DFT results

[DFT-PBE] defect chalcopyrite CdGa2Te4 (I-4) (remark: doubtful): static dielectric constant = 13
[DFT-HSE06] SnCrTe₃, ultrathin sheet: magnetization M = 0.6 μ_B/atom
[SevenNet-l3i5 (machine-learned potential)] Nb₈C₅ (No. 166): bulk modulus = 188 GPa
[WC] Cu₃Co (No. 225) (remark: not the ground state): electronic DOS in a window of about ±0.2 eV centered on the Fermi energy = 1.480 states/eV per atom, average band velocity magnitude at EF = 1.696 10⁵ m/s, degree of spin polarisation around EF = -76.23 %, max. atomic spin moment ms = 1.451 μB